| compound | symmetry | system | theory | remark | energy of substitution [eV] |
|---|---|---|---|---|---|
| perovskite KNiF₃ | - | Ni-site In (In(Ni)), 1/6 substitution | r²SCAN | - | 0.84 |
| ilmenite-type LiNbO₃ | R3̄ | Li-site Fe (Fe(Li)), 1/8 substitution | r²SCAN | doubtful: the run may have ended in a false, metastable or unconverged electronic or spin state | 3.49 |
| Ca2LaNbO6 | Pc | Cl substituting for O (site 6 of 6), 1 in 24 | PBEsol | - | 3.31 |
| LaPtAl | Pnma | Pt-site Zn (Zn(Pt)), 1/8 substitution | r²SCAN | - | 2.34 |
| Ga8Te3Se4S | P1 | Bi substituting for Te (site 1 of 3), 1 in 6 | HSE06+D3(BJ) | doubtful: it includes the strain energy of another functional's geometry | 1.66 |
| beta-TaNO | - | Ta-site Pt (Pt(Ta)), 1/8 substitution | N12 | - | 8.42 |
| CoNiB | Fdd2 | Co-site Ga (Ga(Co)), 1/8 substitution | HSE06 | doubtful: it includes the strain energy of another functional's geometry | -0.05 |
| ordered Y₃In₀.₇₅Al₀.₂₅ | P4/mmm | In-site Zn (Zn(In)) (site 2 of 2), 1/6 substitution | r2SCAN+rVV10 | - | 1.28 |
| La₂Pt₄InSi₃ | C222 | Si-site Ge (Ge(Si)) (4-fold site), 1/9 substitution | HSE06 | doubtful: it includes the strain energy of another functional's geometry | -0.09 |
| ordered InAs₀.₄Sb₀.₆ | Cm | Sb-site Se (Se(Sb)) (site 2 of 3), 1/9 substitution | vdW-DF2 | doubtful: it includes the strain energy of another functional's geometry | -0.80 |
| Mg₃TaIr₄ | P4/mmm | Ir-site Pt (Pt(Ir)), 1/16 substitution | LDA | doubtful: it includes the strain energy of another functional's geometry | -0.57 |
| wurtzite MgSe | - | Se-site Ge (Ge(Se)), 1/24 substitution | r2SCAN+rVV10 | doubtful: it includes the strain energy of another functional's geometry | 5.25 |